Formula & Case & Method & Remark & Result \\
\hline
reaction of Ta(CH$_{3}$)$_{3}$Cl$_{2}$ with PH$_{3}$ to form Ta(CH$_{3}$)$_{3}$(PH$_{2}$)Cl and HCl in the gas phase & - & r2SCAN-D4//ωB97X-D3(BJ) & the same calculation in ωB97M-V missed its lab check on activation energies; the saddle lies below the separated products & activation enthalpy at 298 K (from separated reactants, singlet path) 129.1 kJ/mol \\
cleavage of the Ti–O bond by aqueous HF$_{2}$⁻ in the Ti(OH)$_{3}$-OTi(OH)$_{3}$ cluster model of TiO$_{2}$ & 1 further explicit water, etchant at 1 mol/L, a path on which the metal first binds the new group & ωB97M-V/C-PCM//B3LYP-D4 & this method missed its lab check; includes the metal's uptake of water; the metal may hold too few waters; with so few waters the separated reactants lie too high, so the etchant seems too reactive; forms with a further bridge, which can be much lower, were left out & Gibbs energy of the product complex relative to the separated reactants (25 °C) -40.5 kJ/mol \\
a 4-atom Au cluster on β-Si3N4(10-10) with 4.5 NH2 and 4.5 NH per nm² & lowest form found, unreacted with the surface & rev-vdW-DF2 & the same calculation in r2SCAN+rVV10 missed its lab check; may include a change of the surface itself & binding energy per atom against isolated adatoms (positive if bound) 1.33 eV; energy to detach one atom as an isolated adatom 2.03 eV; energy per atom relative to the bulk metal 0.87 eV; binding energy per atom against free atoms (positive if bound) 2.50 eV; energy to split into adsorbed clusters of 2 and 2 atoms 0.16 eV \\
CH$_{2}$CH* → CH$_{2}$* + CH* on Ir(100) & - & RPBE//rev-vdW-DF2 & not checked against measurements & reaction energy (each species adsorbed separately) -0.47 eV \\
the gas-phase ligand exchange WO2(CH3)Cl + Al(CH3)3 → WO2(CH3)2 + Al(CH3)2Cl & - & transition-state theory with Eckart tunneling on r2SCAN-D4//ωB97X-D3(BJ) & not checked against measurements; overstated, as the saddle lies below the reactants; the pair may be trapped as a complex & log10 of the rate constant in cm³ molecule⁻¹ s⁻¹ (100 °C, high-pressure limit) -10.2; log10 of the rate constant in cm³ molecule⁻¹ s⁻¹ (200 °C, high-pressure limit) -11.3; log10 of the rate constant in cm³ molecule⁻¹ s⁻¹ (300 °C, high-pressure limit) -12.1; log10 of the rate constant in cm³ molecule⁻¹ s⁻¹ (400 °C, high-pressure limit) -12.6 \\
ferroelectric orthorhombic HfO$_{2}$ & W dopant on a Hf site, charge +1, spin 1/2, about C1 symmetry, nucleus: O with 1 W at 1.93 Å and 2 Hf at 2.21 to 2.22 Å, 1.93 Å from the atom with the most spin & DD-PBE0 on HSE06 geometries & the electron may be partly the host's own & isotropic ¹⁷O hyperfine coupling a -0.15 MHz; axial ¹⁷O hyperfine coupling b (A∥ = a + 2b) -9.60 MHz; quadrupole coupling eQVzz/h of ¹⁷O 4.12 MHz; net spin on the atom (in its Voronoi cell) 0.062 electrons \\
an O vacancy with added 2 H near the interface of amorphous Al2O3 on β-Ga2O3(-201) & 0.7 Å into the amorphous Al2O3 from interface 2 & r2SCAN & one site in one model; a lower structure may be missing; the passivant doesn't stay bonded at the defect; its depth differs with its charge; not checked against measurements & passivation reaction energy (negative if exothermic) exchanging atoms with H2 molecules (Fermi level at mid-gap of β-Ga2O3) -1.26 eV \\
a-InGaZnO (In:Ga:Zn = 3:2:1) & O atom (bonded to 3 In and 1 Zn; 2.88 Å from the defect) at an O vacancy holding two H (charge +2; as one H on metal and a hydroxyl; the missing O was bonded to 2 In, 1 Ga and 1 Zn; nearest metals Zn at 1.8 Å, Ga at 1.9 Å, In at 2.8 Å, In at 2.8 Å and In at 3.2 Å) & r2SCAN & such values missed their lab check; a learned potential made the glass; the sign means little, as η is near 1 & quadrupole coupling C_Q of ¹⁷O 1.90 MHz; field-gradient asymmetry η 0.90 \\
adsorbate-free CuO(111) & reaction CuCl2(PMe3)* + 2 H* (on O) → Cu vacancy holding 2 H + CuCl2(PMe3)(g) at a top Cu atom (originally bonded to 3 O), 1.39 nm² cell & r2SCAN+rVV10 & not checked against measurements; a state may be metastable; another spin state is close in energy; r2SCAN+rVV10 distorts this crystal's cell & desorption energy of the etch product 2.79 eV \\
pristine Rh(111) & C atom (in CH3; bonded to 3 H, and to Rh of the surface) of the adsorbed product of the step SiMe3* → SiMe2* + Me* (earlier: SiMe3(NMe2) dissociates at its bond to NMe2), coverage 1.01 per nm² & PBEsol ΔSCF on r2SCAN+rVV10 geometries & its lab check passed, but had no case like this; the product may have lower forms & core-level C 1s binding energy (from the Fermi level, calibrated to one measured line) 282.94 eV \\
V_Ga near the interface of Al$_{2}$SiO$_{5}$ with the (0001) face of GaN & 6.1 Å into the GaN from interface 1, the Ga face, (0001), of GaN against Al2SiO5, at a site bonded to 4 N, Fermi level at the VBM of GaN, against α-Ga & r2SCAN & one site in one model; the defect moves or rebonds away from this site; not checked against measurements & formation energy (charge +2) 6.72 eV \\
pristine wurtzite ZnO(10-10) & N atom (in C4H12NSi; bonded to 2 C and Si, and to Zn of the surface) of the adsorbed product of the step SiH2(NEt2)2 → SiH2(NEt2)* + NEt2*, coverage 0.75 per nm² & r2SCAN+rVV10 & the product may have lower forms & shortest bond length N-C 1.49 Å; longest bond length N-C 1.50 Å; bond length N-Si 1.78 Å; bond length N-Zn (to the surface) 2.11 Å; height above the adsorbate-free surface's top heavy atom 1.8 Å \\